AlAsO3 in R-3 by r²SCAN+D4 → shear modulus of elasticity 37 GPa, Young modulus 90 GPa
RbAlF4 in Pmmn by r2SCAN meta-GGA → shear modulus of elasticity 35 GPa, Young modulus 85 GPa